Calculations on GaAlSnSb2 (space group Pnma) (temperature: 300) with PET-MAD, anharmonic (SCPH), static frequency at 300 K, on a structure that the potential relaxed and DFT didn't yield a lowest static optical phonon frequency at Γ (SCPH, ML potential, 300 K) of 25 cm⁻¹.

Calculations on RbNaNiF6 (space group R3m) (temperature: 300) with PET-OMat, anharmonic (SCPH), static frequency at 300 K (on a structure that the potential relaxed and DFT didn't) yield a lowest static optical phonon frequency at Γ (SCPH, ML potential, 300 K) of -5 cm⁻¹.

Calculations on ZrAu2Zn (space group Fm-3m) (temperature: 300) with PET-OMAD, anharmonic (SCPH), static frequency at 300 K (on a structure that the potential relaxed and DFT didn't) yield a lowest static optical phonon frequency at Γ (SCPH, ML potential, 300 K) of 83 cm⁻¹.

With PET-OMAD, anharmonic (SCPH), static frequency at 300 K (on a structure that the potential relaxed and DFT didn't), we obtain for CaAgSb (space group P6_3mc) (temperature: 300) a lowest static optical phonon frequency at Γ (SCPH, ML potential, 300 K) of 65 cm⁻¹.

With PET-OMAD, anharmonic (SCPH), static frequency at 300 K (on a structure that the potential relaxed and DFT didn't), we obtain for MgMoO4 (space group Cmcm) (temperature: 300) a lowest static optical phonon frequency at Γ (SCPH, ML potential, 300 K) of 105 cm⁻¹.

Calculations on GaSbO4 (space group I4_1md) (temperature: 300) with PET-MAD, anharmonic (SCPH), static frequency at 300 K, on a structure that the potential relaxed and DFT didn't yield a lowest static optical phonon frequency at Γ (SCPH, ML potential, 300 K) of 126 cm⁻¹.

Calculations on KCdI3 (space group Cmcm) (temperature: 300) with PET-OMAD, anharmonic (SCPH), static frequency at 300 K (on a structure that the potential relaxed and DFT didn't) yield a lowest static optical phonon frequency at Γ (SCPH, ML potential, 300 K) of 28 cm⁻¹.

With PET-OMAD, anharmonic (SCPH), static frequency at 300 K, on a structure that the potential relaxed and DFT didn't, we obtain for GaAlTeO6 (space group P42nm) (temperature: 300) a lowest static optical phonon frequency at Γ (SCPH, ML potential, 300 K) of 120 cm⁻¹.

Calculations on CsRbNa2O4 (space group P-3m1) (temperature: 300) with PET-OMat, anharmonic (SCPH), static frequency at 300 K (on a structure that the potential relaxed and DFT didn't) yield a lowest static optical phonon frequency at Γ (SCPH, ML potential, 300 K) of 46 cm⁻¹.

With PET-OMAD, anharmonic (SCPH), static frequency at 300 K (on a structure that the potential relaxed and DFT didn't), we obtain for AgCd4P3 (space group I-4m2) (temperature: 300) a lowest static optical phonon frequency at Γ (SCPH, ML potential, 300 K) of 14 cm⁻¹.

With PET-OMAD, anharmonic (SCPH), static frequency at 300 K (on a structure that the potential relaxed and DFT didn't), we obtain for TlBr (space group P6_3/mmc) (temperature: 300) a lowest static optical phonon frequency at Γ (SCPH, ML potential, 300 K) of 19 cm⁻¹.

Calculations on ordered AgSr0.5Ca0.5Cl3 (space group R-3) (temperature: 300) with PET-OMAD, anharmonic (SCPH), static frequency at 300 K (on a structure that the potential relaxed and DFT didn't) yield a lowest static optical phonon frequency at Γ (SCPH, ML potential, 300 K) of 30 cm⁻¹.